First-principles data

Crystal; Symmetry; Theory; Remark; E_f [eV/atom]
Mo3TiCN; Imm2, #44; rev-vdW-DF2; doubtful: it includes the strain energy of another functional's geometry; -0.5
Ag2TeBr4I2; I4/m; GGA-PBEsol; -; -0.3
Ga4B3Sb7; R3m, #160; HSE; doubtful: it includes the strain energy of another functional's geometry; 0.2
RbCsTe; P4/nmm; GGA-PBEsol; -; -0.9
Li4CuNBr2; Immm; MACE-MPA-0+D3(BJ) (machine-learned potential); -; -1.1
Al2CdTe2Se2; C2, #5; HSE; -; -0.8
Sn2Fe3Nb2; R3m, #160; HSE; -; 0.3
CaBaAsF; P4/nmm, #129; BEEF-vdW; -; -2.2